Calculated properties

According to r2SCAN, c-titanium disulfide has a lattice constant a of 9.813 Å, a ρ of 3.148 g/cc and an average nearest-neighbor distance of 2.428 Å. Experimentally, TiS2 (C6, P-3m1) has a density of 3.27 g/cm³.

According to PBEsol, SnFe5 in P-3m1, no. 164 ((0001) biaxial strain, ε∥ = -4.5%, ε⊥ = 0) has a net spin moment of 1.70 μB per atom.

According to r2SCAN-L, CdPd2 in P63/mmc, no. 194 has an electronic DOS in a window of about ±0.2 eV centered on the Fermi energy of 0.318 states/eV per atom.

According to PBEsol, Zn2Pd5Cd in I4/mmm, no. 139 (remark: doubtful) has an electronic DOS in a window of about ±0.2 eV centered on the Fermi energy of 0.331 states/eV per atom.

At the SevenNet-l3i5 (machine-learned potential) level, InAu2Sb in P4/mmm, no. 123 shows a lowest zone-centre optic mode frequency (negative when imaginary) of 14.42 cm⁻¹.

At the r2SCAN level, YbHg2P2 in P-3m1 shows a volume per atom of 22.2 Å^3/atom.

According to optB88-vdW, GaAuHf in P-62m, no. 189 has a volume per atom of 18.5 Å^3/atom.

According to HSE06, Mn4Si7 in P-4c2 (+1.6% uniaxial strain along [001], other dimensions held) has a computed energy band gap of 1.39 eV. When unstrained Mn4Si7 (P-4c2) is measured, the band gap is 0.6 eV (from intrinsic conduction above 500 C, compositions MnSi1.73 to MnSi1.75).

According to HSE06, HfAc2N2O2 in I4/mmm, no. 139 has a volume per atom of 16.3 Å^3/atom.

At the vdW-DF3-opt1 level, TlCuPtSc in F-43m, no. 216 shows an electronic DOS in a window of about ±0.2 eV centered on the Fermi energy of 0.519 states/eV per atom and an average Fermi velocity of 5.800 10⁵ m/s.

At the SCAN+rVV10 level, Hf2CN4 in P-3m1, no. 164 (+2% equibiaxial strain in (0001)) shows a volume per atom of 12.3 Å^3/atom.

According to TPSS, NiSnCl6 in R-3 (remark: doubtful: it includes the strain energy of another functional's geometry) has an enthalpy of formation of -0.75 eV atom⁻¹.